## MoSe3TeW, 2D sheet
WC results
remark: doubtful
valence band maximum below the vacuum level: 5.32 eV